Simulation summary

Formula & Space group & Functional & Remark & Result \\
\hline
AlHfIr2 & Fm-3m, cubic & PBEsol & - & calculated density 15.81 g/cm³; average nearest-neighbor distance ⟨d_NN⟩ 2.720 Å; unit cell dimension a 6.281 Å; average Al-site bond length (8 nearest neighbors) 2.720 Å \\
ZrPtCoAl & F-43m, cubic & r²SCAN & not the ground state & calculated density 9.870 g/cm³; average nearest-neighbor distance ⟨d_NN⟩ 2.730 Å; unit cell dimension a 6.304 Å; average Pt-site bond length (8 nearest neighbors) 2.730 Å \\
ScOBr & Imma, orthorhombic & r2SCAN+D3(BJ) & - & calculated density 3.819 g/cm³; average nearest-neighbor distance ⟨d_NN⟩ 2.253 Å; unit cell dimension a 3.984 Å; unit cell dimension b 5.440 Å; cell parameter along the c axis 11.30 Å; average O-site bond length (3 nearest neighbors) 2.009 Å \\
MgCd4Se4S & P1, triclinic & HSE06 & - & calculated density 4.931 g/cm³; average nearest-neighbor distance ⟨d_NN⟩ 2.565 Å; unit cell dimension a 6.051 Å; unit cell dimension b 7.403 Å; cell parameter along the c axis 7.411 Å; mean nearest-neighbour (NN) distance of sulfur for a coordination number of 4 2.536 Å \\
TaNiCo4 & F-43m, cubic & r²SCAN & - & calculated density 11.05 g/cm³; average nearest-neighbor distance ⟨d_NN⟩ 2.462 Å; unit cell dimension a 6.587 Å; mean nearest-neighbour (NN) distance of cobalt for a coordination number of 6 2.329 Å \\
CaMgPt2O6 & R3, rhombohedral & r²SCAN & - & calculated density 8.093 g/cm³; average nearest-neighbor distance ⟨d_NN⟩ 2.049 Å; unit cell dimension a 5.367 Å; cell parameter along the c axis 13.59 Å; average Ca-site bond length (6 nearest neighbors) 2.312 Å \\
CaGeP2 & I-42d, tetragonal & HSE06 & - & calculated density 3.143 g/cm³; average nearest-neighbor distance ⟨d_NN⟩ 2.452 Å; unit cell dimension a 6.661 Å; cell parameter along the c axis 8.318 Å; average Ca-site bond length (4 nearest neighbors) 2.892 Å \\
Lu2NiZn & Fm-3m, cubic & r²SCAN & - & calculated density 10.33 g/cm³; average nearest-neighbor distance ⟨d_NN⟩ 2.914 Å; unit cell dimension a 6.729 Å; average Lu-site bond length (8 nearest neighbors) 2.914 Å \\
Sr4HfPbO8 & P2/m, monoclinic & HSE06 & - & calculated density 6.752 g/cm³; average nearest-neighbor distance ⟨d_NN⟩ 2.238 Å; unit cell dimension a 6.088 Å; unit cell dimension b 3.411 Å; cell parameter along the c axis 10.23 Å; conventional-cell β 90.46 deg \\
Ga2AsN & P-4m2, tetragonal & r²SCAN & - & calculated density 5.748 g/cm³; average nearest-neighbor distance ⟨d_NN⟩ 2.140 Å; mean nearest-neighbour (NN) distance of arsenic for a coordination number of 4 2.364 Å; mean nearest-neighbour (NN) distance of nitrogen for a coordination number of 4 2.066 Å \\
VZnBr4 & C2/m & r2SCAN+D3(BJ) & not the ground state & calculated density 4.773 g/cm³; average nearest-neighbor distance ⟨d_NN⟩ 2.617 Å; unit cell dimension a 13.95 Å; unit cell dimension b 3.765 Å; cell parameter along the c axis 6.525 Å; conventional-cell β 117.8 deg \\
LuTi2InC & P4/mmm, tetragonal & r²SCAN & - & calculated density 7.716 g/cm³; average nearest-neighbor distance ⟨d_NN⟩ 2.360 Å; unit cell dimension a 4.297 Å; cell parameter along the c axis 4.634 Å; average Lu-site bond length (2 nearest neighbors) 2.317 Å \\
MoW3S12 & P4, tetragonal & HSE06+D3 & - & calculated density 4.443 g/cm³; average nearest-neighbor distance ⟨d_NN⟩ 2.133 Å; unit cell dimension a 5.741 Å; cell parameter along the c axis 11.70 Å; mean nearest-neighbour (NN) distance of tungsten for a coordination number of 5 2.281 Å; mean nearest-neighbour (NN) distance of molybdenum for a coordination number of 5 2.286 Å \\
Hf4PbGeAs6 & I-42m & r²SCAN & - & calculated density 10.11 g/cm³; average nearest-neighbor distance ⟨d_NN⟩ 2.755 Å; unit cell dimension a 5.380 Å; cell parameter along the c axis 16.39 Å; mean nearest-neighbour (NN) distance of germanium for a coordination number of 8 2.804 Å; mean nearest-neighbour (NN) distance of lead for a coordination number of 8 2.853 Å \\
Pt4Si3Ge & R3m, rhombohedral & r²SCAN & - & calculated density 12.79 g/cm³; average nearest-neighbor distance ⟨d_NN⟩ 2.491 Å; unit cell dimension a 6.990 Å; cell parameter along the c axis 8.625 Å; average Pt-site bond length (13 nearest neighbors) 2.954 Å \\
YFeB2O6 & R-3, rhombohedral & HSE06 & not the ground state & calculated density 4.211 g/cm³; average nearest-neighbor distance ⟨d_NN⟩ 1.531 Å; unit cell dimension a 4.788 Å; cell parameter along the c axis 15.63 Å; average Y-site bond length (6 nearest neighbors) 2.292 Å \\